DFT results

Calculations on MnPSe3 (R-3) with r2SCAN+D3 (remark: D3 may have made this false; in its own antiferromagnetic order) yield a magnetic moment per atom of 0.0 μB per atom.

With r2SCAN+D4, we obtain for La3Se4 (I-43d) a magnetic moment per atom of 0.0 μB per atom.

With vdW-DF-cx, we obtain for body-centered cubic niobium a magnetic moment per atom of 0.0 μB per atom.

Calculations on β-Ti<sub>3</sub>Au (No. 223) with HSE06+D3 yield a magnetic moment per atom of 0.0 μB per atom.